First-principles data

In substituting for Ge (site 1 of 3) in Ge3Si (P-6m2) (1 in 24) was studied in DFT (PBEsol), where its substitutional energy equals 0.79 eV.
Rb2CdICl3 (Immm, orthorhombic) was studied in DFT (PBEsol), where its direction-averaged hole mass mh (harmonic mean) equals 0.609 m_0.